DFT results

bixbyite In₂O₃ (No. 206), Ru_In, charge +1, spin 1, on the In site with 6 O at a mean 2.18 Å, about Ci symmetry, nucleus: In with 6 O at 2.12 to 2.22 Å, 3.83 Å from the atom with the most spin, mean of 2 alike by DD-PBE0 on HSE06 geometries → quadrupole coupling eQVzz/h of ¹¹⁵In -120 MHz, net spin on the atom (in its Voronoi cell) 0.001 electrons